LDA gives TlSe-type InGaTe2 (remark: doubtful) a lowest ω_opt(Γ) (< 0 if imaginary) of -45.35 cm-1.
PBEsol gives Ta4N3 (space group No. 139) a lowest ω_opt(Γ) (< 0 if imaginary) of 78.01 cm-1.